First-principles data

[MACE-MPA-0+D3(BJ) (machine-learned potential)] HfSSe (No. 156): atomic volume = 22.7 A^3/atom